Simulation summary

crystal, case, method, remark, energy above the wurtzite phase [meV per formula unit]
rs-GaN with 41.7 cation% Sc, "stress-free, Ga₂₈Sc₂₀N₄₈ SQS supercell, one configuration", DFT-LDA, the same calculation in r2SCAN+rVV10 missed its lab check, 181.7
"Zn-Ti codoped zincblende AlN with 25% and 25% of the cations replaced, respectively", "stress-free, Al₂₄Zn₁₂Ti₁₂N₄₈ SQS supercell, one configuration", r2SCAN+rVV10, not checked against measurements, 39.8
layered hexagonal (held flat) GaN with Ca on 25% of the cation sites and Hf on 25% of the cation sites, "stress-free, one quasi-random Ga24Ca12Hf12N48 cell", r2SCAN meta-GGA, not checked against measurements, 139.5
"cubic rocksalt (B1) AlN with lithium and vanadium substituting 16.7% and 16.7% of the cations, respectively", "stress-free, Al₃₂Li₈V₈N₄₈ SQS supercell, one configuration", r2SCAN+rVV10, "this method missed its lab check; a structure wasn't relaxed in its final electronic state; a structure has almost no gap, so the k-mesh may be too coarse; sensitive to the k-mesh or electronic state", -0.9
cubic (zinc blende) GaN with 8.33% cation substitution by Mg and 8.33% anion substitution by O, "stress-free, Ga₄₄Mg₄N₄₄O₄ SQS supercell, one configuration", HSE06 on r2SCAN+rVV10 geometries, not checked against measurements, 13.4
"erbium-doped AlN, hexagonal BN-like polymorph with planarity enforced, 41.7% cation-site doping", "stress-free, Al₂₈Er₂₀N₄₈ SQS supercell, one configuration", DFT-LDA, not checked against measurements, 121.4
O-doped zinc-blende Al₀.₇₅Sc₀.₂₅N with 12.5% anion substitution and compensating cation vacancies on 4.17% of cation sites, "stress-free, Al₃₄Sc₁₂N₄₂O₆ SQS supercell, one configuration", DFT-LDA, not checked against measurements, 109.4
rs-Al₀.₇₅Sc₀.₂₅N with 16.7 cation% In, "stress-free, Al₂₈Sc₁₂In₈N₄₈ SQS supercell, one configuration", r2SCAN meta-GGA, the same calculation in r2SCAN+rVV10 missed its lab check, 284.8
"yttrium-doped GaN, hexagonal BN-like polymorph with planarity enforced, 4.17% cation-site doping", "stress-free, Ga₄₆Y₂N₄₈ SQS supercell, one configuration", r2SCAN meta-GGA, not checked against measurements, 460.6
zinc blende Al0.67Sc0.33N with B on 2.08% of the cation sites, "stress-free, one quasi-random Al31Sc16BN48 cell", HSE06 on r2SCAN+rVV10 geometries, not checked against measurements, 113.9
rs-AlN with 25 cation% Gd, "stress-free, Al₃₆Gd₁₂N₄₈ SQS supercell, one configuration", r2SCAN+rVV10, this method missed its lab check, 399.8
"lanthanum-doped GaN, hexagonal BN-like polymorph with planarity enforced, 16.7% cation-site doping", "stress-free, Ga₄₀La₈N₄₈ SQS supercell, one configuration", r2SCAN meta-GGA, not checked against measurements, 400.1
B3-type AlN with Y at 16.7% cation-site occupancy, "stress-free, Al₄₀Y₈N₄₈ SQS supercell, one configuration", DFT-LDA, not checked against measurements, -7.5
"gadolinium-doped Ga₀.₇₅Sc₀.₂₅N, hexagonal BN-like polymorph with planarity enforced, 2.08% cation-site doping", "stress-free, Ga₃₅Sc₁₂GdN₄₈ SQS supercell, one configuration", DFT-LDA, not checked against measurements, 243.8
"scandium-doped GaN, hexagonal BN-like polymorph with planarity enforced, 16.7% cation-site doping", "stress-free, Ga₄₀Sc₈N₄₈ SQS supercell, one configuration", DFT-LDA, not checked against measurements, 323.5
rs-Al₀.₆₇Sc₀.₃₃N with 4.17 cation% B, "stress-free, Al₃₀Sc₁₆B₂N₄₈ SQS supercell, one configuration", DFT-LDA, the same calculation in r2SCAN+rVV10 missed its lab check, 23.5